Simulation summary

intermetallic W2NiPt8 (space group C2/m) was studied in r²SCAN, where its stiffness matrix element C44 equals 142 GPa, its stiffness matrix element C55 equals 68.2 GPa, its stiffness matrix element C66 equals 118 GPa, its stiffness matrix element C15 equals -12.7 GPa, its stiffness matrix element C25 equals -0.7 GPa and its stiffness matrix element C35 equals 6.2 GPa. Within r²SCAN, Zn2GeF8 (space group C2/m) is found to have a stiffness matrix element C46 of 3.0 GPa. Within r²SCAN, Y3Mg2C (yttrium magnesium carbide) (space group Cmmm) is found to have a stiffness matrix element C11 of 116 GPa, a stiffness matrix element C12 of 32.2 GPa, a stiffness matrix element C13 of 30.7 GPa, a stiffness matrix element C22 of 74.6 GPa, a stiffness matrix element C23 of 15.8 GPa and a stiffness matrix element C33 of 102 GPa. ZrMnP (space group Pnma) was studied in r²SCAN, where its stiffness matrix element C44 equals 125 GPa, its stiffness matrix element C55 equals 103 GPa and its stiffness matrix element C66 equals 153 GPa. InNb3S6 (indium niobium sulfide) (space group P63/mcm) was studied in r²SCAN, where its stiffness matrix element C11 equals 178 GPa, its stiffness matrix element C12 equals 47.0 GPa, its stiffness matrix element C13 equals 20.6 GPa, its stiffness matrix element C33 equals 27.7 GPa and its stiffness matrix element C44 equals 26.4 GPa. intermetallic Ba6Pd2Au (space group C2/m) was studied in r2SCAN+rVV10, where its stiffness matrix element C44 equals 5.3 GPa, its stiffness matrix element C55 equals 6.3 GPa, its stiffness matrix element C66 equals 7.7 GPa, its stiffness matrix element C15 equals 2.6 GPa, its stiffness matrix element C25 equals 1.4 GPa and its stiffness matrix element C35 equals 4.2 GPa. C14H16N8O4Pt (space group P-1) was studied in r2SCAN+rVV10, where its stiffness matrix element C44 equals 4.8 GPa, its stiffness matrix element C55 equals 6.5 GPa, its stiffness matrix element C66 equals 5.9 GPa, its stiffness matrix element C14 equals 0.6 GPa, its stiffness matrix element C15 equals 0.9 GPa and its stiffness matrix element C16 equals 0.8 GPa. intermetallic NbW8 (space group I4/mmm) was studied in r²SCAN, where its stiffness matrix element C11 equals 525 GPa, its stiffness matrix element C12 equals 190 GPa, its stiffness matrix element C13 equals 191 GPa, its stiffness matrix element C33 equals 525 GPa, its stiffness matrix element C44 equals 135 GPa and its stiffness matrix element C66 equals 134 GPa. Within r²SCAN, intermetallic BaCaAu4 (space group P6/mmm) is found to have a stiffness matrix element C11 of 110 GPa, a stiffness matrix element C12 of 83.7 GPa, a stiffness matrix element C13 of 35.4 GPa, a stiffness matrix element C33 of 66.6 GPa and a stiffness matrix element C44 of 19.1 GPa. neptunium trisulfide (NpS3) (space group P21/m) was studied in r2SCAN+rVV10, where its stiffness matrix element C44 equals 18.1 GPa, its stiffness matrix element C55 equals 9.2 GPa, its stiffness matrix element C66 equals 25.2 GPa, its stiffness matrix element C15 equals 0.5 GPa, its stiffness matrix element C25 equals 1.7 GPa and its stiffness matrix element C35 equals 2.6 GPa. Within r²SCAN, intermetallic Sc3Ni4Zn2 (space group C2/m) is found to have a stiffness matrix element C46 of 13.1 GPa. intermetallic Y2Ir2Sn (space group Immm) was studied in r²SCAN, where its stiffness matrix element C11 equals 216 GPa, its stiffness matrix element C12 equals 112 GPa, its stiffness matrix element C13 equals 96.9 GPa, its stiffness matrix element C22 equals 253 GPa, its stiffness matrix element C23 equals 59.8 GPa and its stiffness matrix element C33 equals 174 GPa. Within r²SCAN, TiNbSnC (titanium niobium tin carbide) (space group P63mc) is found to have a stiffness matrix element C11 of 247 GPa, a stiffness matrix element C12 of 117 GPa, a stiffness matrix element C13 of 108 GPa, a stiffness matrix element C33 of 283 GPa and a stiffness matrix element C44 of 104 GPa. Within r²SCAN, Rb3Cu8S6 (rubidium copper sulfide) (space group C2/m) is found to have a stiffness matrix element C46 of 2.0 GPa. NiN2Se2 (space group C2/m) was studied in r2SCAN+rVV10, where its stiffness matrix element C11 equals 95.3 GPa, its stiffness matrix element C12 equals 27.1 GPa, its stiffness matrix element C13 equals 5.8 GPa, its stiffness matrix element C22 equals 93.9 GPa, its stiffness matrix element C23 equals 4.5 GPa and its stiffness matrix element C33 equals 14.4 GPa. Within r²SCAN, intermetallic Ba2Au3Al5 (space group Ibam) is found to have a stiffness matrix element C11 of 92.9 GPa, a stiffness matrix element C12 of 58.6 GPa, a stiffness matrix element C13 of 56.0 GPa, a stiffness matrix element C22 of 90.5 GPa, a stiffness matrix element C23 of 50.3 GPa and a stiffness matrix element C33 of 95.8 GPa.